Computed values

crystal	symmetry	system	theory	remark	result
the reaction CpH* → (Cp)* + H* on Ni/Si-terminated NiSi(111)	-	-	r2SCAN+rVV10//rev-vdW-DF2	not checked against measurements	reaction energy (each species adsorbed separately) -0.45 eV
non-crystalline SiOCN with 11 atom % H (represented by Si$_{40}$O$_{40}$N$_{18}$C$_{10}$H$_{14}$)	-	reaction Si-N + H2 → Si-H + H-N of one molecule with one Si-N bond, at one 1.74 Å bond picked for a low transition state, with the attacked Si bonded to 1 O, 1 N and 2 C, and the leaving N to 1 H and 2 Si at angles of 113° and 121° to the bond, before the molecule comes	r2SCAN+rVV10	the glass is a bond-switching model	Bader charge of the attacked Si 2.99 e; Bader charge of the leaving N -1.98 e
fcc Ir(111) with a single C adatom per supercell	-	slab supercell with a 102 Å² surface area per side	r2SCAN	not checked against measurements	fraction of reflected electrons that keep their in-plane wavevector 0.64; fraction of electrons reflected into another band 0.44
amorphous Si3N4 with 4.3 NH2 and 4.3 NH per nm²	-	reaction N-H* + Hf(NMe2)4 → N-Hf(NMe2)3* + HNMe2 (Hf(NMe2)4 = tetrakis(dimethylamido)hafnium) at a full inhibitor layer of butylamine (bound by BuNH2 → C4H11N*; 1.7 per nm²), less one molecule per cell,, 1.16 nm² cell, gas at 10 Pa	transition-state theory on r2SCAN+rVV10	not checked against measurements; its edge-sharing tetrahedra may be unusually reactive; one patch of a glass that a learned potential made; the slab has a lower form; with estimated vibrations	log10 of the net rate per site in s⁻¹, ignoring competing reactions (150 °C) 4.1; log10 of the net rate per site in s⁻¹, ignoring competing reactions (250 °C) 3.5; log10 of the net rate per site in s⁻¹, ignoring competing reactions (350 °C) 2.1
non-crystalline SiBCN with 8 atom % H (represented by Si$_{28}$B$_{24}$N$_{54}$C$_{8}$H$_{10}$)	-	reaction B-C + NH3 → B-NH2 + H-C of one molecule with one B-C bond, at one 1.55 Å bond picked as typical, with the attacked B bonded to 2 N and 1 C, and the leaving C to 2 B and 2 Si at angles of 99°, 111° and 118° to the bond, with the molecule beside it, before it reacts	r2SCAN+rVV10	the glass is a bond-switching model; other bonds change too	Bader charge of the attacked B 2.18 e; Bader charge of the leaving C -2.74 e; Bader charge of the molecule's N -1.42 e; Bader charge of the transferred H 0.48 e
elementary step CHC(CF$_{3}$)O* + * → CC(CF$_{3}$)O* + H* on Ru(0001)	-	-	RPBE//rev-vdW-DF2	-	activation barrier from the adsorbed reactant 0.50 eV
amorphous SiO2 with 4.1 OH per nm²	-	reaction O-H* + B2H6 → O-BH2* + BH3* + H2 (with further changes of bonds), 1.45 nm² cell	optB88-vdW//r2SCAN+rVV10	r2SCAN+rVV10 missed its lab check on barriers; one patch of a glass that a learned potential made; other bonds change too; the slab has a lower form	activation barrier (from the adsorbed state) 0.97 eV; transition-state energy (relative to the separated reactants) 0.46 eV
ordered Hf$_{0.5}$Zr$_{0.5}$O$_{2}$	Pc, #7	v$_{\mathrm{Hf}}$, polar orthorhombic phase, Hf and Zr in alternate (001) planes, charge -1, spin 1/2, about C1 symmetry, nucleus: Zr with 7 O at 2.07 to 2.42 Å, 3.26 Å from the atom with the most spin	HSE06	the state is in doubt; the isotropic part is numerically unsure by about 3 MHz; the isotropic part lacks core polarization	isotropic ⁹¹Zr hyperfine coupling a 3.34 MHz
gas-phase reaction NbF4(OEt) → NbF4 + OEt	-	-	a collision-limit estimate on PBE0-D3(BJ)	not checked against measurements	log10 of an upper bound on the high-pressure rate constant in s⁻¹ (200 °C) -21.2; log10 of an upper bound on the high-pressure rate constant in s⁻¹ (300 °C) -14.0; log10 of an upper bound on the high-pressure rate constant in s⁻¹ (400 °C) -9.0
an adlayer of acac on Al/Ir-terminated IrAl(110)	-	1.02 nm² cell, acac: acetylacetonate	rev-vdW-DF2	lies above a mixture of thinner and denser layers in rev-vdW-DF2	work function (3.9 per nm²) 2.85 eV; mean Bader charge per adsorbate (3.9 per nm²) -1.00 e
InGaZnO$_{4}$ with an amorphous structure	-	O atom (neighbours Zn at 2.04 Å (which has 4 O), In at 2.08 Å (5 O), Zn at 2.09 Å (4 O), In at 2.11 Å (5 O); 2.75 Å from the defect) at an O vacancy (charge 0; the missing O was bonded to 2 In and 1 Zn; nearest metals Zn at 1.7 Å, In at 1.8 Å, In at 2.2 Å, Zn at 2.7 Å and Zn at 3.1 Å)	r2SCAN	not checked against measurements; a learned potential made the glass; with the core hole its sign may differ	initial-state O 1s binding-energy shift (relative to its element's mean in the defect-free film) -0.09 eV; initial-state O 1s binding-energy shift (relative to the same atom without the defect) 0.34 eV
gas-phase dissociative ionization e⁻ + Ru(allyl)I(CO)3 → Ru(allyl)I(CO)2⁺ + CO + 2 e⁻	-	-	B2GP-PLYP-D3(BJ)//ωB97X-D3(BJ)	not checked against measurements	thermochemical threshold energy at 0 K 9.38 eV
palladium gallium arsenide (Pd$_{5}$GaAs)	P4/mmm, #123	at the r2SCAN equilibrium geometry	r2SCAN with spin–orbit coupling	-	product ρλ of resistivity and mean free path (constant mean free path, along a) 41.4 ×10⁻¹⁶ Ω m²; product ρλ of resistivity and mean free path (constant mean free path, along c) 31.5 ×10⁻¹⁶ Ω m²; product ρλ of resistivity and mean free path (constant mean free path, from the conductivity's mean over directions) 37.4 ×10⁻¹⁶ Ω m²
gaseous CH3CHF2	-	name: 1,1-difluoroethane	ωB97X-D3(BJ)	-	C-H bond length 1.091 Å; C-C distance 1.504 Å; C-F bond length 1.368 Å
Si(111)-H surface with 6.9 nm⁻² of additional adsorbed H on top of one H per top Si atom	-	removal of one surface atom as SiH3(g), in-plane supercell area: 1.15 nm2	r2SCAN+rVV10	not checked against measurements; a rebuilt layer, which a real surface needn't reach; an upper bound	removal energy (at the easiest site found, with any ligands taken from the surface) 2.41 eV
amorphous In-Ga-Zn oxide (In:Ga:Zn = 2:1:1)	-	Ga atom (neighbours O at 1.85, 1.87, 1.89 and 2.08 Å; H at 1.76 Å; nearest metal In at 3.12 Å; 1.76 Å from the defect) at interstitial H (charge -1; as H on metal; nearest metals Ga at 1.8 Å, In at 2.1 Å, Zn at 2.6 Å, Zn at 2.7 Å and In at 3.0 Å)	LAK ΔSCF on r2SCAN geometries	not checked against measurements; a learned potential made the glass; usually not the lowest form at this charge; without the cell's charged background, about 0.2 eV higher per unit of positive charge	core-level Ga 2p binding-energy shift (relative to its element's mean in the defect-free film) -0.27 eV
the aqueous cleavage of the Si-N bond of SiF2-NH in the ring SiF2NH(SiH2NH)2 (a cluster model of silicon nitride) by HF2⁻	-	3 further explicit waters, etchant at 1 mol/L, associative path	B3LYP-D4/C-PCM	this method missed its lab check; ωB97M-V's Si-N barriers are far below those from measured etch rates	Gibbs energy rise at 25 °C (between the two points that set ωB97M-V's barrier) 76.9 kJ/mol
elementary step CH$_{3}$CH$_{2}$OH* + * → CH$_{3}$CH$_{2}$O* + H* on Mo(110)	-	-	harmonic transition-state theory on optB88-vdW//rev-vdW-DF2	the same calculation in rev-vdW-DF2 missed its lab check on barriers	log10 of the forward rate constant in s⁻¹ (200 °C) 11.7; log10 of the forward rate constant in s⁻¹ (300 °C) 12.0; log10 of the forward rate constant in s⁻¹ (400 °C) 12.1; log10 of the backward rate constant in s⁻¹ (300 °C, per site at unit coverages) -2.8; log10 of the reaction probability per collision from the gas (300 °C) 0.0
pair of neutral Ar and Tc atoms in vacuum	-	lowest-energy electronic solution found, vs. two non-interacting atoms	scalar-relativistic LDA	not checked against measurements	interaction energy (2 Å apart) 1.465 eV; interaction energy (2.2 Å apart) 0.678 eV; interaction energy (2.4 Å apart) 0.197 eV; interaction energy (2.6 Å apart) 0.002 eV; interaction energy (2.8 Å apart) -0.070 eV; interaction energy (3 Å apart) -0.091 eV
Ti-terminated C49 TiSi2(010) / 4 atomic planes of hcp Ru(0001) / Ti-terminated C49 TiSi2(010) junction	-	layers named in order from the bottom, domain matching 6:12:6 in surface cells, strain within 2.4%, close-packed rows offset in azimuth by 13° then 13° relative to the preceding layer	LAK + Landauer transport	the same calculation in r2SCAN missed its lab check on sharp joins of pure metals; an idealized interface	specific resistance 11.7 fΩ m²; mean electron reflection probability 71.8 %; Landauer conductance per area 0.06107 ×10¹⁵ S/m²
amorphous-phase CaMgSi$_{2}$O$_{6}$	-	reaction Si-O + H2O → Si-OH + H-O of one molecule with one Si-O bond, at one typical 1.59 Å bond of the attacked SiO4 unit, leaving O shared by 1 Si and 2 Ca, its other bonds at 129° and 130° to this one	r2SCAN on r2SCAN+rVV10 geometries	barely checked against measurements; a learned potential made the glass; other bonds change too; probably about 0.2 eV too low, to judge by coupled cluster on molecules; the search is unsure in glasses with a metal; the highest of 2 saddles; the attacked bond doesn't fully break; a higher saddle may lie on the way	transition-state energy (relative to the free gas and the empty glass) 1.10 eV
Mo$_{3}$Al intermetallic	Pm$\bar{3}$n, #223	free-standing 0.79 nm diameter [100] nanowire, 16 atoms per unit cell, composition Al$_{4}$Mo$_{12}$	RPBE on rescaled r2SCAN geometries	-	density of states at the Fermi level 1.11 states/(eV atom)
reactant complex of the gas-phase reaction Si(CH3)3(NHSi(CH3)3) + HOSiH2OSiH2OH → Si(CH3)3(OSiH2OSiH2OH) + Si(CH3)3(NH2)	-	singlet; second reactant: a molecular model of a pair of neighbouring silanols; surface modeled: silica	r2SCAN-D4//ωB97X-D3(BJ)	not checked against measurements	enthalpy at 298 K relative to the separated reactants -48.5 kJ/mol
Ti-site Ru in amorphous TiSi	-	sample mean, one value per site	r2SCAN	not checked against measurements; a learned potential made the glass; sites were chosen for an easy hop of the host's atom	barrier to hop into a neighbouring Ti vacancy 0.88 eV